crystal & functional & λ_100 (PBE) [ppm] & λ_111 (PBE) [ppm] & polycrystalline magnetostriction in PBE [ppm] \\
\hline
L12 Fe$_3$Ga & PBE with spin-orbit coupling & -282 & 11 & -106 \\